Computed values

## Cl/Si(100)-(2×1) with Cl-Si-Si-Cl dimers, etch step (*Ge)(*Si)(*SiCl)SiCl + HCl(g) → (*Si)(*SiCl)SiCl2 + *GeH (HCl breaking the Si-Ge back bond; Ge in place of one of the site's Si neighbours), periodic slab with a lateral area of 1.18 nm²
r2SCAN+rVV10 results
remark: not checked against measurements
adsorption energy before reaction (negative if bound): -0.17 eV
reaction energy (from the separated reactants to the product): 0.29 eV